DFT results

rev-vdW-DF2 run on the reaction Al(CH3CH(CH2)CH3)2(Me-amd)* → Al(CH3CH(CH2)CH3)(Me-amd)* + CH3CH(CH2)CH3* on Al/Ni-terminated NiAl(110), Me-amd: N,N'-dimethylacetamidinate finished: d_TS(Al-C), breaking bond = 2.53 Å, absolute value of the transition-state imaginary frequency, frozen slab = 88 cm^-1, net Bader charge of the adsorbate at the transition state = -0.31 e, ZPE difference between transition state and initial state = -0.04 eV
rev-vdW-DF2 run on reaction Al(Cp)* → Al* + (Cp)* on Al/Rh-terminated RhAl(110) (remark: DFT didn't follow the whole path) finished: d_TS(Al-C), breaking bond = 2.56 Å, absolute value of the transition-state imaginary frequency, frozen slab = 81 cm^-1, net Bader charge of the adsorbate at the transition state = 0.71 e, ZPE difference between transition state and initial state = -0.08 eV
rev-vdW-DF2 run on reaction Al(C2H5)(EtCp)* → Al(C2H5)* + (EtCp)* on Al/Ir-terminated IrAl(110) finished: d_TS(Al-C), breaking bond = 2.57 Å, absolute value of the transition-state imaginary frequency, frozen slab = 141 cm^-1, net Bader charge of the adsorbate at the transition state = 0.70 e, ZPE difference between transition state and initial state = -0.03 eV
rev-vdW-DF2 run on reaction Al(N(CH3)2)(CH3)* → Al(N(CH3)2)* + CH3* on Mo(321) finished: d_TS(Al-C), breaking bond = 2.83 Å, absolute value of the transition-state imaginary frequency, frozen slab = 98 cm^-1, net Bader charge of the adsorbate at the transition state = -0.07 e, ZPE difference between transition state and initial state = -0.02 eV
rev-vdW-DF2 run on elementary step Al(CH3CH(CH2)CH3)Br* → CH3CH(CH2)CH3* + AlBr* over Al3Sc(111) (Al/Sc-terminated) finished: d_TS(Al-C), breaking bond = 2.66 Å, absolute value of the transition-state imaginary frequency, frozen slab = 80 cm^-1, net Bader charge of the adsorbate at the transition state = -1.03 e, ZPE difference between transition state and initial state = -0.04 eV
rev-vdW-DF2 run on splitting of Al(CH3)I2* into AlI2* and CH3* on the Al3Ti(110) surface with aluminum as the outermost layer finished: d_TS(Al-C), breaking bond = 2.58 Å, absolute value of the transition-state imaginary frequency, frozen slab = 78 cm^-1, net Bader charge of the adsorbate at the transition state = -1.31 e, ZPE difference between transition state and initial state = -0.01 eV
rev-vdW-DF2 run on the reaction Al(CH3)3* → Al(CH3)2* + CH3* on Al-terminated θ-CuAl2(001) precovered with 8.2 Cl per nm², 1.46 nm² cell (remark: the surface itself rearranges; the layer rearranges into a higher form than its reference, and a lower one may exist) finished: d_TS(Al-C), breaking bond = 3.45 Å, absolute value of the transition-state imaginary frequency, frozen slab = 54 cm^-1, net Bader charge of the adsorbate at the transition state = 0.17 e, ZPE difference between transition state and initial state = -0.03 eV
rev-vdW-DF2 run on Al(CH3CH(CH2)CH3)2Cl* → Al(CH3CH(CH2)CH3)Cl* + CH3CH(CH2)CH3* on the Al-terminated RuAl(100) surface finished: d_TS(Al-C), breaking bond = 3.36 Å, absolute value of the transition-state imaginary frequency, frozen slab = 21 cm^-1, net Bader charge of the adsorbate at the transition state = -1.56 e, ZPE difference between transition state and initial state = 0.00 eV
rev-vdW-DF2 run on reaction Al(CH3CH(CH2)CH3)(Cp)* → Al(Cp)* + CH3CH(CH2)CH3* on Al-terminated Al3Ta(110) (remark: an earlier saddle may be higher) finished: d_TS(Al-C), breaking bond = 3.72 Å, absolute value of the transition-state imaginary frequency, frozen slab = 130 cm^-1, ZPE difference between transition state and initial state = -0.05 eV
rev-vdW-DF2 run on reaction of adsorbed Al(C2H5)3Br with adsorbed TiBr3 to give adsorbed Al(C2H5)2Br and adsorbed Ti(C2H5)Br3 on Al-terminated γ-TiAl(110) finished: d_TS(Al-C), breaking bond = 2.48 Å, C-Ti separation at the saddle point for the nascent bond = 3.22 Å, absolute value of the transition-state imaginary frequency, frozen slab = 50 cm^-1, net Bader charge of the adsorbate at the transition state = -1.82 e, ZPE difference between transition state and initial state = 0.03 eV
rev-vdW-DF2 run on fragmentation of the adsorbed aluminum amidinate Al(Me-amd)(C2H5)2 into adsorbed Al(Me-amd)(C2H5) and adsorbed C2H5 on CoAl(110) terminated by a plane of aluminum and cobalt atoms, Me-amd: N,N'-dimethylacetamidinate finished: d_TS(Al-C), breaking bond = 2.93 Å, absolute value of the transition-state imaginary frequency, frozen slab = 44 cm^-1, net Bader charge of the adsorbate at the transition state = -0.49 e, ZPE difference between transition state and initial state = -0.01 eV
rev-vdW-DF2 run on decomposition of adsorbed Al(CH3)Cl to adsorbed AlCl and adsorbed CH3 on the W(110) surface (remark: the barrier may be far too high, as the path may not begin at the reactant's lowest pose) finished: d_TS(Al-C), breaking bond = 2.43 Å, absolute value of the transition-state imaginary frequency, frozen slab = 85 cm^-1, net Bader charge of the adsorbate at the transition state = 0.22 e, ZPE difference between transition state and initial state = -0.02 eV